Calculated properties

compound	symmetry	case	functional	remark	substitution energy [eV]
chalcopyrite CuBSe<sub>2</sub>	-	substitutional S impurity at the Se site, 1 in 16	PET-OMat-S (machine-learned potential)	-	-0.41
infinite-layer SrCuO2	P4/mmm	Rh substituting for Sr, 1 in 8	hybrid DFT (HSE06)	doubtful: it includes the strain energy of another functional's geometry	5.76
CuAl<sub>7</sub>	Cm, no. 8	substitutional Pb impurity at the Al site (next to 8 Al and 4 Cu), 1 in 42	r²SCAN+SOC	doubtful: it includes the strain energy of another functional's geometry	1.68
TiMo2S6	Cm	V substituting for Mo (site 2 of 2), 1 in 6	MACE-MPA-0 (machine-learned potential)	doubtful: it includes the strain energy of another functional's geometry	-0.03
TaPt<sub>3</sub>S<sub>4</sub>Se<sub>4</sub>	P3m1, no. 156	substitutional Br impurity at the S site (site 4 of 4), 1 in 12	r²SCAN+D3(BJ)	-	-0.05
CaN<sub>6</sub>	Fddd, no. 70	substitutional As impurity at the N site (2-fold site), 1 in 36	PET-OMat-S (machine-learned potential)	-	3.46
HfS3	P21/m	Co substituting for S (site 1 of 3), 1 in 24	HSE06+D3(BJ)	doubtful: it includes the strain energy of another functional's geometry	1.62
Li3RhH4	Cmcm	Ni substituting for Rh, 1 in 8	DFT (r2SCAN)	-	1.25
Ga<sub>2</sub>AsSb	P1, no. 1	substitutional In impurity at the Ga site (site 8 of 8), 1 in 16	hybrid DFT (HSE06)	-	0.29
Mg<sub>2</sub>Pd<sub>8</sub>Zn	Cmmm, no. 65	substitutional In impurity at the Mg site, 1 in 6	DFT (PBEsol)	-	0.06
PtPd<sub>4</sub>InGe	P4/mmm, no. 123	substitutional Co impurity at the Pt site, 1 in 4	DFT (PBEsol)	-	1.31
Hf<sub>8</sub>C<sub>3</sub>N<sub>2</sub>	C2/m, no. 12	substitutional B impurity at the C site (site 2 of 2), 1 in 6	DFT (r2SCAN)	-	0.99
LaPtAs	P6<sub>3</sub>/mmc, no. 194	substitutional Al impurity at the Pt site, 1 in 8	DFT-LDA	doubtful: it includes the strain energy of another functional's geometry	1.81
Si11C	Pmm2	Bi substituting for Si (site 5 of 7), 1 in 44	SevenNet-0 (machine-learned potential)	-	0.74
Hf<sub>3</sub>Co<sub>2</sub>Zn<sub>3</sub>	P31m, no. 157	substitutional Fe impurity at the Co site, 1 in 6	optB88-vdW	doubtful: it includes the strain energy of another functional's geometry	0.49
In<sub>2</sub>GaAlSb<sub>4</sub>	P-4m2, no. 115	substitutional Cd impurity at the In site (site 2 of 3), 1 in 8	MACE-MPA-0 (machine-learned potential)	-	0.22
Al<sub>8</sub>C<sub>3</sub>N<sub>4</sub>	R-3m, no. 166	substitutional Mn impurity at the Al site (next to 1 C and 3 N), 1 in 24	DFT (r2SCAN)	-	2.36
HgZn3O4	Pmn21	N substituting for O (site 2 of 3), 1 in 16	DFT (PBEsol)	-	4.14
indium disilicate	C2/m, no. 12	substitutional Y impurity at the In site, 1 in 8	SevenNet-l3i5 (machine-learned potential)	-	-5.27
In<sub>3</sub>GaAsSb<sub>3</sub>	R3m, no. 160	substitutional Si impurity at the In site (next to 3 As and 1 Sb), 1 in 12	DFT (r2SCAN)	-	1.68
CaTi2O4	Cmcm	Al substituting for Ti, 1 in 12	GAM	-	0.65
Ti<sub>3</sub>SiC	Cmcm, no. 63	substitutional Mo impurity at the Ti site (14-fold site), 1 in 18	PET-OMat-S (machine-learned potential)	-	0.54
Cd<sub>3</sub>AsI<sub>3</sub>	Pm, no. 6	substitutional Sn impurity at the As site, 1 in 4	DFT (r2SCAN)	-	1.75
ZrNi<sub>2</sub>Si<sub>2</sub>	I4/mmm, no. 139	substitutional Al impurity at the Ni site, 1 in 10	r²SCAN+rVV10	-	0.85